Simulation summary

Within PBE0-D3(BJ) on a saddle from the learned potential OrbMol-v2, the gas-phase conversion of IrF6 to Ir(NH2NH)F5 via protonolysis by N2H4 with release of HF (remark: not checked against measurements; DFT didn't confirm this saddle; strong spin-orbit coupling is left out) is found to have a transition-state electronic energy relative to the separated reactants (doublet path, step 2 of 2) of -64.0 kJ/mol.
Within ωB97M-V on a saddle from the learned potential OrbMol-v2, H + RuOF4 → HF + RuOF3 (abstraction, gas phase) (remark: not checked against measurements; DFT didn't confirm this saddle) is found to have a doublet transition-state energy without ZPE, relative to the free reactants of 41.7 kJ mol⁻¹.
the gas-phase oxidative addition of CH3OH to CuCl to form CuH(CH3O)Cl was studied in PBE0-D3(BJ) on a saddle from the learned potential OrbMol-v2 (remark: not checked against measurements; DFT didn't confirm this saddle), where its relative electronic energy ΔE of the singlet TS (separated reactants as zero) equals 113.9 kJ mol⁻¹.
Within r2SCAN-D4 on a saddle from the learned potential OrbMol-v2, Cl + SiH3N(CH3)2 → HCl + SiH2N(CH3)2 (abstraction, gas phase) (remark: not checked against measurements; DFT didn't confirm this saddle) is found to have a doublet transition-state energy without ZPE, relative to the free reactants of -2.6 kJ mol⁻¹.
the gas-phase oxidative addition of Si2H6 to IrCl(CO)2 to form Ir(SiH3)2Cl(CO)2 was studied in PW6B95-D3(BJ) on a saddle from the learned potential OrbMol-v2 (remark: not checked against measurements; DFT didn't confirm this saddle), where its relative electronic energy ΔE of the singlet TS (separated reactants as zero) equals -78.8 kJ mol⁻¹.
the gas-phase conversion of TiCl4 to Ti(HCOO)Cl3 via protonolysis by HCOOH with release of HCl was studied in ωB97M-V on a saddle from the learned potential OrbMol-v2 (remark: not checked against measurements; DFT didn't confirm this saddle), where its relative electronic energy ΔE of the singlet TS (separated reactants as zero) equals 18.9 kJ mol⁻¹.
the gas-phase addition of SiH4 to MoOCl4 to form MoH(SiH3O)Cl4 was studied in PW6B95-D3(BJ) on a saddle from the learned potential OrbMol-v2 (remark: not checked against measurements; DFT didn't confirm this saddle), where its relative electronic energy ΔE of the singlet TS (separated reactants as zero) equals 106.5 kJ mol⁻¹.
Within PBE0-D3(BJ) on a saddle from the learned potential OrbMol-v2, the gas-phase addition of BH3 to RuO4 to form RuH(O)3(BH2O) (remark: not checked against measurements; DFT didn't confirm this saddle) is found to have an electronic energy of the transition structure in step 1 of the 2-step singlet mechanism referenced to the isolated reactants of -44.3 kJ mol⁻¹.